Compound  Space group  Case  Theory  Result
orthorhombic Sr3ZnSn2  Pnma, orthorhombic  -  r2SCAN  magnetic moment 0.00 μB/atom
monoclinic Ag2HgGeTe3S  Cm, monoclinic  -  r2SCAN+rVV10  formation energy per atom -0.12 eV per atom
scheelite HfGeO4  -  -  PBE0  calculated smallest valence-to-conduction band separation at the same k-point 7.16 eV; calculated band gap in the presence of spin-orbit coupling 6.98 eV; density 8.46 g/cm³; decomposition energy (negative if stable) -20 meV/atom
orthorhombic TcFe14Co  Cmmm, orthorhombic  -  r2SCAN  average volume per atom 11.8 Å3/atom
orthorhombic Sr2Ga2O5  Ima2, orthorhombic  -  r2SCAN+rVV10  DOS effective mass of electrons m_de 0.28 m_e; DOS effective mass m_d* for holes 3.70 m_e; minimum CB to CB+1 separation ΔE_min around the CBM 2.76 eV; smallest principal value of the conduction-band effective mass tensor 0.27 m_e; electron effective mass in the heaviest direction 0.31 m_e; splitting between the spin-up and spin-down conduction band minima 0.00 eV
monoclinic PdIrO4  P2/m, monoclinic  -  r2SCAN  compression modulus 200 GPa
hexagonal Sr6GaN5  P6_3/mcm, hexagonal  -  HSE06  calculated smallest valence-to-conduction band separation at the same k-point 1.18 eV; calculated band gap in the presence of spin-orbit coupling 1.18 eV; density 4.43 g/cm³; decomposition energy (negative if stable) -1 meV/atom
orthorhombic LaGaTe2  Cmcm, orthorhombic  neutral Ga vacancy (V_Ga), Ga-rich limit  r2SCAN+rVV10  defect formation enthalpy ΔH_f 1.44 eV